First-principles data

Crystal	System	Method	Remark	Harmonic wavenumber [cm-1]	Anharmonic wavenumber (Morse estimate) [cm-1]	Harmonic wavenumber with D in place of H [cm-1]
clean Si(001)-(2×1) surface	band of the antisymmetric N-H stretch of NH2 bonded to Si (one mode per cell) at the reacting site after the step NH3(g) → NH2* + H* (at the two atoms of one dimer (bare Si and bare Si)), cell area 2.4 nm²	r2SCAN+rVV10	the product may have lower forms	3615	3456	2667